{"compound": "β-Si3N4(0001) with 6.0 OH and 6.0 NH per nm²", "system": "etch step (*N)SiF3 + H2O(g) → *NH + SiF3(OH)(g) (H2O breaking the last Si-N back bond; once the site has reacted with 2 HF), 1.50 nm² cell", "method": "r2SCAN+rVV10", "remark": "the surface is metastable, as it has a lower form", "zero-point energy term ΔZPE in the reaction barrier from the adsorbed state [eV]": -0.08, "ΔZPE (separated reactants → TS) [eV]": 0.02, "ΔZPE_ads (before reaction) [eV]": 0.1, "ΔE_ZPE (separated reactants → separated products) [eV]": 0.05}
{"compound": "otherwise clean 2×1-reconstructed Si(001) with the first atom's dimer partner replaced by one Sb atom", "system": "reaction H* + H* → H2(g) (recombinative desorption) at neighbouring atoms of two dimers in one row (Si-H and Si-H), in-plane supercell area 2.36 nm²", "method": "r2SCAN+rVV10", "remark": "a bare dimer is flat rather than buckled in some state", "zero-point energy correction to the activation energy [eV]": -0.10, "zero-point vibrational energy (ZPVE) correction to the reaction energy for forming the separated products [eV]": -0.16}
{"compound": "H-terminated Si₀.₇₅Ge₀.₂₅(001)-(2×1)", "system": "reaction H* + H* → H2(g) (recombinative desorption) at neighbouring atoms of two dimers in one row (Si-H and Si-H), in-plane supercell area 2.41 nm²", "method": "r2SCAN+rVV10", "remark": "one random arrangement of the alloy", "zero-point energy correction to the activation energy [eV]": -0.10, "zero-point vibrational energy (ZPVE) correction to the reaction energy for forming the separated products [eV]": -0.16}
{"compound": "uncovered Si₀.₅Ge₀.₅(001) growth surface with 2×1 surface symmetry", "system": "reaction SiH2Cl2(g) → SiHCl2* + H* (dissociative adsorption) at the two atoms of one dimer (bare Si and bare Si), in-plane supercell area 2.46 nm²", "method": "r2SCAN+rVV10", "remark": "one random arrangement of the alloy", "ZPE shift of the forward reaction barrier, from the adsorbed state [eV]": -0.02, "ZPE(TS) − ZPE(separated reactants) [eV]": -0.01, "ΔE_ZPE of adsorption, prior to reaction [eV]": 0.01, "change in the product's energy relative to the separated reactants on including ZPE [eV]": 0.02}